First-principles data

r2SCAN meta-GGA predicts that Zr2NiGa8 (P4/mmm) (remark: metallic, and in good metals electrons carry most of the heat) has a bulk over shear modulus of 2.49, a longitudinal sound speed of 4.76 km/s, a transverse sound speed of 2.44 km/s, a mean sound speed of 2.73 km/s, a Debye temperature of 320 K and a minimum lattice thermal conductivity of 0.83 W/(m K).
r2SCAN meta-GGA gives Ga4 Mg2 Sr1 (Immm, no. 71) (remark: metallic, and in good metals electrons carry most of the heat) a bulk over shear modulus of 1.91, a longitudinal sound speed of 4.41 km/s, a transverse sound speed of 2.45 km/s, a mean sound speed of 2.73 km/s, a Debye temperature of 288 K and a minimum lattice thermal conductivity of 0.65 W/(m K).
r2SCAN meta-GGA predicts that low-cristobalite aluminium orthophosphate has a bulk over shear modulus of 0.40, a longitudinal sound speed of 4.82 km/s, a transverse sound speed of 3.66 km/s, a mean sound speed of 3.92 km/s, a Debye temperature of 477 K and a minimum lattice thermal conductivity of 1.1 W/(m K). Experiment gives AlPO4 (α-quartz type, P3121) a longitudinal speed of sound of 5.29 km/s (298 K, Hill average from single-crystal constants, ultrasonic pulse), a transverse speed of sound of 3.55 km/s (298 K, Hill average from single-crystal constants, ultrasonic pulse) and a Debye temperature of 492.5 K (298 K, from elastic constants, ultrasonic pulse).
r2SCAN meta-GGA predicts that Co2 In1 Sm6 (Immm, no. 71) (remark: metallic, and in good metals electrons carry most of the heat) has a bulk over shear modulus of 2.23, a longitudinal sound speed of 3.12 km/s, a transverse sound speed of 1.65 km/s, a mean sound speed of 1.85 km/s, a Debye temperature of 184 K and a minimum lattice thermal conductivity of 0.40 W/(m K).
r2SCAN meta-GGA gives Ba1 Ga1 La1 (P4/nmm, no. 129) (remark: metallic, and in good metals electrons carry most of the heat) a bulk over shear modulus of 1.89, a longitudinal sound speed of 2.87 km/s, a transverse sound speed of 1.60 km/s, a mean sound speed of 1.78 km/s, a Debye temperature of 160 K and a minimum lattice thermal conductivity of 0.31 W/(m K).
r2SCAN+rVV10 predicts that La3 Pd3 Te4 (I-43d, no. 220) (remark: metallic, and in good metals electrons carry most of the heat) has a bulk over shear modulus of 2.76, a longitudinal sound speed of 3.86 km/s, a transverse sound speed of 1.91 km/s, a mean sound speed of 2.14 km/s, a Debye temperature of 217 K and a minimum lattice thermal conductivity of 0.50 W/(m K).
r2SCAN meta-GGA gives Al7BN8 (Cm) a bulk over shear modulus of 1.59, a longitudinal sound speed of 11.1 km/s, a transverse sound speed of 6.48 km/s, a mean sound speed of 7.19 km/s, a Debye temperature of 1000 K and a minimum lattice thermal conductivity of 2.9 W/(m K).
r2SCAN meta-GGA gives Al3 Mn1 Ru2 Ti3 (P-62m, no. 189) (remark: metallic, and in good metals electrons carry most of the heat) a bulk over shear modulus of 2.65, a longitudinal sound speed of 6.50 km/s, a transverse sound speed of 3.25 km/s, a mean sound speed of 3.65 km/s, a Debye temperature of 445 K and a minimum lattice thermal conductivity of 1.2 W/(m K).
r2SCAN meta-GGA gives C2 S1 Sc4 (Cmcm, no. 63) (remark: metallic, and in good metals electrons carry most of the heat) a bulk over shear modulus of 1.48, a longitudinal sound speed of 7.95 km/s, a transverse sound speed of 4.74 km/s, a mean sound speed of 5.25 km/s, a Debye temperature of 626 K and a minimum lattice thermal conductivity of 1.6 W/(m K).
r2SCAN meta-GGA predicts that Co6 Ga5 V1 (Cmmm, no. 65) (remark: metallic, and in good metals electrons carry most of the heat) has a bulk over shear modulus of 1.99, a longitudinal sound speed of 5.89 km/s, a transverse sound speed of 3.23 km/s, a mean sound speed of 3.60 km/s, a Debye temperature of 472 K and a minimum lattice thermal conductivity of 1.3 W/(m K).
r2SCAN meta-GGA predicts that Cu1 Pt1 Zn2 (I4/mmm, no. 139) (remark: metallic, and in good metals electrons carry most of the heat) has a bulk over shear modulus of 3.53, a longitudinal sound speed of 4.33 km/s, a transverse sound speed of 1.97 km/s, a mean sound speed of 2.22 km/s, a Debye temperature of 278 K and a minimum lattice thermal conductivity of 0.82 W/(m K).
r2SCAN meta-GGA predicts that In3 Pt2 Sc1 Y2 (Amm2, no. 38) (remark: metallic, and in good metals electrons carry most of the heat) has a bulk over shear modulus of 2.29, a longitudinal sound speed of 4.04 km/s, a transverse sound speed of 2.12 km/s, a mean sound speed of 2.37 km/s, a Debye temperature of 251 K and a minimum lattice thermal conductivity of 0.58 W/(m K).